When the reaction Hf(MeCp)2(CH3)* → Hf(MeCp)2* + CH3* on Hf/N-terminated HfN(100) is calculated with rev-vdW-DF2, the Hf-C distance in the transition state (breaking bond) is 3.99 Å, the magnitude of the transition state's imaginary frequency (rigid slab) is 100 cm-1, the net Bader charge on the adsorbate in the transition state is -0.84 e and the zero-point correction to the forward barrier is -0.08 eV.